First-principles data

With PBEsol, we obtain for Zn_Cu in InCuSSe (I212121) (1-in-8 replacement) a substitutional energy of 0.1 eV.

Calculations on Y_Ba in rhombohedral BiBaO3 (R-3) (1-in-6 replacement) with HSE06 yield a substitutional energy of -1.5 eV.